I41md TaAs(103) on F-43m SiGe(110) by r2SCAN+rVV10 → shortest distance across 2.38 Å, interface dipole -0.13 eV
I4/mmm In(001) on I-4 ZnIn2Se4(100) by r2SCAN+rVV10 → shortest distance across 2.79 Å, interface dipole -1.18 eV
Zr(0001) on Li2O(111) (antifluorite structure) by r2SCAN+rVV10 → spacing 2.73 Å
Fm-3m CdF2(110) on Pna21 CdP2(100) by r2SCAN+rVV10 with HSE06 band edges → valence offset (film less substrate) -4.09 eV, conduction offset (film less substrate) -0.98 eV
Ni on β-Ga2O3(100) by r2SCAN with HSE06 band edges (remark: this method failed its lab check) → electron barrier 0.49 eV, hole barrier 3.70 eV; vs expt.: Ni on Ga2O3 (β): Schottky barrier for electrons 1.1 eV (298 K, Ni/Au contact, ideality factor 1.08)
junction between In₀.₈₇₅Ga₀.₁₂₅As₀.₅P₀.₅ and In₀.₈₇₅Al₀.₁₂₅As₀.₃₇₅P₀.₆₂₅, strained to GaAs₀.₅₆₂₅Sb₀.₄₃₇₅ (110) by HSE06+SOC → electron barrier from the first layer into the second 0.202 eV, hole barrier from the first layer into the second 0.140 eV, calculated first layer's gap 0.903 eV, calculated second layer's gap 1.244 eV
stannite Cu₂CdSnTe₄ (101) on top of chalcopyrite AgGaTe₂ (101) by r2SCAN+rVV10 with HSE06 band edges → valence offset (film less substrate) 0.30 eV, conduction offset (film less substrate) -0.25 eV
orthorhombic Nb₂B₃ (010)/hexagonal MoS₂ (0001) by r2SCAN+rVV10 (remark: this method failed a lab check: work of separation) → work of separation 1.77 J/m²
C40 TaGe₂ (0001) on rhombohedral MgB₉N (0001) by r2SCAN+rVV10 with HSE06 band edges (remark: this method failed a lab check: a barrier's change between two metals on one substrate) → electron barrier 1.14 eV, hole barrier 1.21 eV
W3Ti on amorphous Al2O3 by r2SCAN with HSE06 band edges (remark: a learned potential made the glass; doubtful) → hole barrier 4.389 eV
rock salt-structured MgO (110) with a Rh (111) overlayer by r2SCAN+rVV10 (remark: this method failed a lab check: a work of adhesion's change between two substrates) → work of separation 2.27 J/m², work of adhesion (at most twice the metal's surface energy) 2.27 J/m², contact angle 99 degrees
La₀.₉Al₀.₁O₀.₉₁N₀.₃₉/Si heterojunction by r2SCAN with hybrid band edges (remark: a learned potential made the glass; this method failed its lab check) → electron barrier 0.643 eV, hole barrier 1.344 eV
GaGeTe on phosphorene by r2SCAN+rVV10 with HSE06 band edges → electron barrier from the lower sheet into the upper 0.026 eV
Zr substituting for Ti at the C54-TiSi₂(111)/Si(001) interface, 0.56×10¹⁴ per cm² by r2SCAN meta-GGA (remark: an idealized interface; this method failed its lab check) → segregation energy (from the interior of C54-TiSi2) -0.77 eV, shift of the electron barrier (doped less clean) -0.01 eV
Al₀.₇Ge₀.₃O₁.₆₅/4H-SiC heterojunction by r2SCAN with hybrid band edges (remark: a learned potential made the glass; this method failed a lab check: barrier for electrons) → electron barrier 0.762 eV
ZrO₂–crystalline HfC interface by r2SCAN meta-GGA (remark: a learned potential made the glass) → work function of the parted electrode 3.835 eV, unrelaxed work of separation 2.382 J/m²